Simulation summary

| Formula | Symmetry | Case | Theory | Remark | Result |
|---|---|---|---|---|---|
| a-Ta$_2$O$_5$ with OH coverage of 4.7 nm⁻² | - | C atom (in C4H12HfN2; bonded to 3 H and N; one of 4 alike) of the adsorbed product of the step O-H* + O-Hf(NMe2)3* → (O)2Hf(NMe2)2* + HNMe2 (earlier: Hf(NMe2)4 binds at O-H and loses NMe2 as HNMe2), surface coverage 0.79 nm⁻² | r2SCAN ΔSCF on r2SCAN+rVV10 geometries | its lab check passed, but had no case like this; one small patch, and a learned potential made the glass; the surface is metastable, as it has a lower form; the product may have lower forms | C 1s BE (vs. E$_{vac}$ of the adsorbate-free surface, one-point calibration to experiment) 290.53 eV |
| amorphous multicomponent oxide with In, Ga and Zn cations in a mole ratio of 2:1:1 | - | O atom (bonded to 1 In, 1 Ga and 1 Zn; 3.40 Å from the defect) at an O vacancy with one H 3.7 Å away (charge -1; as H on metal; the missing O was bonded to 1 In, 1 Ga and 1 Zn; the metals nearest to the vacant site are In at 2.2 Å, In at 2.6 Å, Ga at 3.3 Å, Zn at 3.6 Å and Ga at 3.8 Å) | r²SCAN | such values missed their lab check; a learned potential made the glass; it may ionize in a larger cell; metals trap two of the electrons, and in HSE06 such forms are almost never as stable as charge +1; includes a lasting rearrangement of the glass | C_Q (e²qQ/h) of ¹⁷O 3.92 MHz; asymmetry parameter η of the electric field gradient tensor 0.44 |
| AlSb:Zn (F-43m, [Zn] = 1.1×10²¹ cm⁻³, 6.25% of the Al sublattice) | - | neutral dopant repeated periodically, cell clamped at the dopant-free r2SCAN+rVV10 lattice, SO coupling ignored | LAK on r2SCAN geometries | the same calculation in HSE06 missed its lab check | optical effective mass of the undoped host at the same hole concentration in the rigid-band approximation 0.446 m_0; unscreened Drude plasma frequency of the pure host with equivalent rigid-band hole doping 1.82 eV |
| hexagonal indium nitride | P6$_3$mc, hexagonal | wurtzite, uniaxial tension along [10$\bar{1}$0], all other stress components relaxed | r²SCAN | - | volume change at 15% tensile strain 4.9 %; volume change at 16.2% tensile strain 4.6 %; volume change at 16.9% tensile strain 4.4 %; volume change at 17.2% tensile strain 3.8 % |
| rutile tin dioxide | - | substitutional Cd impurity at the Sn site, total magnetic moment 2 μB for q = 0 and 1 μB for q = -1 | HISS | this method missed its lab check | (-/0) defect level above the top of the valence band 1.61 eV; (-/0) defect level below the bottom of the conduction band 2.44 eV |
| (Ta, N) co-substituted perovskite BaTiO$_3$ (1 Ta on Ti sites and 1 N on O sites per 8 formula units) | - | lowest-energy config. found, stress = 0, SG Cm, pseudocubic a ≤ b ≤ c | r2SCAN+rVV10 | not checked against measurements; the cell is polar, so this may be a frozen ferroelectric's response; includes local shifts around the defects | polarization P from ionic displacements and formal charges 22.5 μC/cm2 |
| near-interface C interstitial in nitrided SiO$_2$/4H-SiC on the polar faces | - | 5.6 Å into the amorphous SiO2 from interface 1, the Si face, (0001), of 4H-SiC against nitrided SiO2, bonded to 1 O + 1 Si at charge +2, bonded to 1 O + 2 Si at charge -1 | r²SCAN | one site in one model; one charge is only metastable; includes a wider rearrangement of the stack; the same calculation in HSE06 missed its lab check | thermodynamic charge-state transition energy (+1/0) measured from the valence band top of 4H-SiC -0.18 eV; thermodynamic charge-state transition energy (0/-1) measured from the valence band top of 4H-SiC 2.67 eV |
| antipolar orthorhombic Pbca ZrO$_2$ with an uncompensated oxygen-vacancy concentration of 1.56% of O sites | - | epitaxially matched to polar-phase (111) at -2% in-plane biaxial strain, oriented to minimize its own energy, Zr$_{32}$O$_{63}$ cell | HSE06 on r2SCAN+rVV10 geometries | not checked against measurements | E$_{HOMO}$ − E$_{HOMO}$(polar Pca2_1 film), anion-aligned -0.03 eV; conduction-band-minimum shift from the polar Pca21 film's value, anion-aligned -0.04 eV |
| gaseous ScCp2 | - | name: bis(cyclopentadienyl)scandium | binary-encounter-Bethe (BEB) theory on G0W0 levels//ωB97X-D3(BJ) | not checked against measurements | Maxwellian electron-impact ionization rate coefficient at T$_e$ = 2 eV 2.7e-15 m³/s; Maxwellian electron-impact ionization rate coefficient at T$_e$ = 3 eV 1.3e-14 m³/s; Maxwellian electron-impact ionization rate coefficient at T$_e$ = 5 eV 5.7e-14 m³/s; Maxwellian electron-impact ionization rate coefficient at T$_e$ = 10 eV 2.4e-13 m³/s |
| monoclinic ZrO2 | P21/c | Cl on O's site next to F on O's site, charge +1, spin 1/2, on the O site with 3 Zr at a mean 2.09 Å and the O site with 3 Zr at a mean 2.09 Å, about C1 symmetry, nucleus: Zr with 7 O at 2.05 to 2.26 Å, 3.23 Å from the atom with the most spin | HSE06 | hardly checked against measurements for such a metal; the orbital term is left out, and may be large; the isotropic part lacks core polarization | anisotropic component (A∥ − A$_{iso}$)/2 of the ⁹¹Zr hyperfine tensor -0.84 MHz |
| extra H₂O molecule, whole or dissociated into two OH groups, in amorphous Ga-Zn oxide (Ga:Zn = 5:1) | - | averaged over sites bordering voids | HISS | a learned potential made the glass; not checked against measurements, and a related check on crystals missed | E(2 OH) − E(intact molecule) 0.01 eV |
| SiH$_3$N(CH$_3$)$_2$* → SiH$_2$N(CH$_3$)$_2$* + H* over Si-terminated TaSi$_2$(10$\bar{1}$2) in the presence of 7.9 CH$_3$O per nm² | - | in-plane cell area 1.53 nm² | RPBE//rev-vdW-DF2 | the layer has a lower arrangement that the search missed; the surface itself rearranges; counts from the reactant's rearranged layer; the top may be too high, as its layer is in a higher form than the reactant's; the search may have missed a lower arrangement of the layer; may include a further rebuilding of the surface; it binds differently on the clean surface | TS energy shift, covered minus clean surface, gas-referenced 3.33 eV |
| clean Si(100)-p(2×2) surface with asymmetric dimers | - | Cl atom (bonded to Si of the surface; one of 3 alike) of reacted NbCl5 (split into Cl2Nb (on Si) and 3 × Cl (on Si)), surface coverage 0.85 nm⁻² | PBEsol ΔSCF on r2SCAN+rVV10 geometries | not checked against measurements; other products may be lower | Cl 2p3/2 CLS relative to gas-phase NbCl$_5$ (Cl bonded to Nb, averaged over 5 atoms) -1.98 eV |
| amorphous multicomponent oxide with In, Ga and Zn cations in a mole ratio of 10:1:1 | - | O atom (bonded to 2 In and 1 Ga; 3.38 Å from the defect) at interstitial H (charge -1; as H on metal; nearest metals In at 1.8 Å, In at 2.8 Å, Zn at 2.9 Å, Ga at 3.2 Å and In at 3.2 Å) | r²SCAN | such values missed their lab check; a learned potential made the glass; usually not the lowest form at this charge; includes a lasting rearrangement of the glass | C_Q (e²qQ/h) of ¹⁷O 4.93 MHz; asymmetry parameter η of the electric field gradient tensor 0.64 |
| gaseous FeBr(CO)3 | - | name: bromotricarbonyliron | CCSD(T)//ωB97X-D3(BJ) | not checked against measurements; a ground state's spin is unsure; spin-contaminated | adiabatic electron affinity (EA_a) 2.78 eV |
| 4H-silicon carbide | - | substitutional Ca impurity at the Si site, 4H polytype, charge +1, spin 3/2, on the quasi-cubic site of Si, about Cs symmetry, nucleus: Si with 4 C at 1.86 to 1.89 Å, 1.86 Å from the atom with the most spin, mean of 6 alike | HSE06 | a state with opposed spins is lower; the ground state is unsure; the isotropic part lacks core polarization | Fermi-contact hyperfine coupling a for silicon-29 9.30 MHz; b(²⁹Si) (A∥ = a + 2b) 0.15 MHz |
| amorphous In-Zn-O with In:Zn = 2:1 | - | O atom (bonded to 4 In; 3.53 Å from the defect) (the lower in coupling of 2 such) at interstitial H (charge +1; as a hydroxyl; nearest metals In at 2.6 Å, In at 2.7 Å, In at 2.8 Å, In at 2.9 Å and In at 3.0 Å) | HSE06 on r2SCAN geometries | such values missed their lab check; a learned potential made the glass | C_Q (e²qQ/h) of ¹⁷O 1.26 MHz |
| individual F atom on the (111) surface of Rh | - | - | RPBE | not checked against measurements | E$_b$ of the adatom relative to the free atom (negative = bound) -3.298 eV |
| ZrSiO4 | I41/amd | Sn on Si's site | DD-RSH-CAM | - | (2-/0) defect level above the top of the valence band 6.49 eV; (2-/0) defect level below the bottom of the conduction band 1.51 eV |
| As$_2$Se$_3$ (amorphous) | - | one H2 molecule, at the transition state in the bottleneck of one simulation cell, centered 1.52 Å from the nearest atom of the unperturbed glass, shortest contact H···Se 2.63 Å | r2SCAN+rVV10 | a learned potential made the glass | harmonic wavenumber ν̃ of the highest-frequency guest mode in a rigid glass matrix 4230 cm⁻¹; 2nd highest harmonic eigenfrequency of the guest with the glass immobilised 470 cm⁻¹; guest harm. vib. freq. (3rd highest, glass fixed) 340 cm⁻¹; harmonic vibrational frequency of the guest's 4th highest mode with the glass atoms frozen 280 cm⁻¹; harmonic vibrational frequency of the guest's 5th highest mode with the glass atoms frozen 270 cm⁻¹ |
| gaseous TaI4 | - | name: tantalum tetraiodide | binary-encounter-Bethe (BEB) theory on G0W0 levels//ωB97X-D3(BJ) | not checked against measurements | total ionization cross section at an incident electron energy of 50 eV 27.5 Å²; total ionization cross section at an incident electron energy of 70 eV 26.9 Å²; total ionization cross section at an incident electron energy of 100 eV 24.5 Å²; total ionization cross section at an incident electron energy of 200 eV 17.7 Å²; total ionization cross section at an incident electron energy of 500 eV 9.72 Å²; total ionization cross section at an incident electron energy of 1000 eV 5.73 Å² |
| amorphous In-Ga-O with In:Ga = 3:1 | - | H atom (neighbours Ga at 1.60 Å (which has 4 O); nearest O at 2.34 and 2.55 Å) at interstitial H (charge -1; as H on metal; nearest metals Ga at 1.6 Å, Ga at 2.9 Å, In at 2.9 Å, In at 3.0 Å and Ga at 3.2 Å) | r²SCAN | such values missed their lab check, which had only other elements; a learned potential made the glass; usually not the lowest form at this charge | ²H QCC (C_Q) 0.059 MHz; asymmetry parameter η of the electric field gradient tensor 0.07 |
| amorphous multicomponent oxide with In, Ga and Zn cations in a mole ratio of 3:2:1 | - | O atom (bonded to 2 In, 1 Ga and 1 Zn; 2.56 Å from the defect) at an O vacancy (charge +2; the missing O was bonded to 2 In and 1 Ga; nearest metals Ga at 2.3 Å, In at 2.5 Å, In at 2.6 Å, Zn at 2.9 Å and In at 3.1 Å) | r²SCAN | such values missed their lab check; a learned potential made the glass | C_Q (e²qQ/h) of ¹⁷O -1.65 MHz; asymmetry parameter η of the electric field gradient tensor 0.44 |
| amorphous Si$_2$N$_2$O with surface concentrations [NH$_2$] = 1.7 nm⁻², [OH] = 3.4 nm⁻² and [NH] = 3.4 nm⁻² | - | etch step (*N)(*O)2SiF + HF(g) → (*N)(*O)SiF2 + *OH (HF breaking the Si-O back bond), reacting Si with initial Si–F 1.59 Å, Si–O 1.62 and 1.62 Å and Si–N 1.70 Å, 1.62 Å bond cleaved, 1.18 nm² supercell | HSE06-D3(BJ)//r2SCAN+rVV10 | its edge-sharing tetrahedra may be unusually reactive; one patch of a glass that a learned potential made; one site of one small amorphous model; the surface is metastable, as it has a lower form | calculated E$_g$ of the thin slab with adsorbed products, surface states included 5.28 eV |
| ruthenium | P6$_3$/mmc, hexagonal | ordered Os-for-Ru substitution (1 per 16 Ru sites), P$\bar{6}$m2 Ru$_{15}$Os cell, zero net charge, [0001] tensile loading, transverse and shear stresses relaxed | r²SCAN | - | length of the most stretched Ru–Ru bond at 0% tensile strain 2.646 Å; length of the most stretched Ru–Ru bond at 1% tensile strain 2.662 Å; length of the most stretched Ru–Ru bond at 2.5% tensile strain 2.686 Å; length of the most stretched Ru–Ru bond at 5% tensile strain 2.729 Å; length of the most stretched Ru–Ru bond at 7.5% tensile strain 2.773 Å; length of the most stretched Ru–Ru bond at 8.8% tensile strain 2.798 Å |
| BN | F-43m | Be on B's site next to Be on B's site, in its lowest form at each charge | DD-r2SCAN | not checked against measurements | relaxation volume in charge state -1 with the Fermi level at the valence band maximum 5.5 Å3; trace of the relaxation volume tensor for q = -1, E$_F$ at the CBM 4.9 Å3; lowest (most negative or least positive) strain derivative of the formation energy among defect orientations, (001) biaxial tension, charge state -1, Fermi level at the valence band maximum -259 meV/%; biaxial strain coefficient of the defect formation energy ((001) plane, tensile positive), highest value over all orientations, charge state -1, Fermi energy at the valence-band edge -150 meV/%; dE_f/dε for uniaxial stress ∥ [110] (ε > 0 in tension, q = -1, E$_F$ = E$_{VBM}$, min. over orientations) -131 meV/%; formation energy change per unit tensile strain under [110] uniaxial stress, highest value over orientations, q = -1, E$_F$ at the valence band maximum -19 meV/% |
| beta-Si3N4 | P63/m | C on N's site next to a vacancy of N, on the N site with 3 Si neighbours at a mean 1.74 Å and the N site with 3 Si neighbours at a mean 1.74 Å, net spin 1 μB at charge -1 and 0 μB at charge -2, in a metastable form at charge -1 | HSE06 | the pair isn't bound at some charges | (2-/-) defect level above the top of the valence band 3.53 eV; (2-/-) defect level below the bottom of the conduction band 2.24 eV |
| gaseous OsCl | - | name: osmium monochloride | binary-encounter-Bethe (BEB) theory on G0W0 levels//ωB97X-D3(BJ) | not checked against measurements | peak total electron-impact ionisation cross-section 11.1 Å²; energy of the electron-impact ionisation cross-section maximum 64 eV |
| zinc-blende GaAs | F-43m | Rh on Ga's site, in its lowest form at each charge | DD-r2SCAN | - | lowest principal value of the elastic dipole tensor for q = +1, E$_F$ = E$_{VBM}$ (positive = expansive) -3.7 eV; intermediate principal double-force moment of the defect (elastic dipole, positive = expansive), charge +1, Fermi level at the top of the valence band -2.9 eV; highest elastic dipole principal value for the defect with charge +1, Fermi level at the top of the valence band (expansion positive) 3.3 eV |
| a-SiO$_2$ surface at a coverage of 4.1 OH/nm² | - | band of the O-H stretch of OH bonded to Si (one mode per cell) at the reacting site before the step (O)2Hf(NEtMe)2* + H2O → (O)2Hf(NEtMe)(OH)* + HNEtMe (earlier: Hf(NEtMe)4 binds at O-H and loses NEtMe as HNEtMe, then the grafted group loses NEtMe as HNEtMe to another O-H), in-plane cell area of 1.5 nm² | PBEsol | such values missed their lab check in r2SCAN+rVV10; one small patch, and a learned potential made the glass | vibrational frequency in the harmonic approximation 3729 cm⁻¹ |
| rock-salt ZrN | Fm-3m | Cu migration by the vacancy mechanism, path: the lowest for long-range travel, on Zr's site, paired with a vacancy of Zr | PBEsol | not checked against measurements | lowest principal value of the elastic dipole difference, saddle point minus orientation-averaged ground state (positive = expansive) -5.3 eV; intermediate principal value of the saddle-point elastic dipole tensor relative to the orientation-averaged ground state (positive = expansive) 2.2 eV; maximum eigenvalue of the elastic dipole difference P$_{saddle}$ − ⟨P$_{gs}$⟩, with ⟨ ⟩ the average over orientations (positive = expansive) 13.9 eV |
| interstitial H in amorphous In2O3 (in cells of 150 atoms) | - | structure 1, 150 atoms per cell, E$_F$ = E$_C$, μ = ½E(H$_2$) | DD-PBE0 | a learned potential made the glass; not checked against measurements | E$_f$ at the most stable site (q = +1) -1.50 eV; most-stable-site formation energy (charge -1, only hydridic H counted at -1) 1.01 eV |